{"formula": "Cu (copper)", "sg": "Fm-3m", "case": "Zn_Cu-O_i pair, 108-site supercell, 3.16 Å apart, sharing 3 host neighbours, O beside 6 Cu", "xc": "r2SCAN meta-GGA", "shortest O-Cu distance [Å]": 1.96}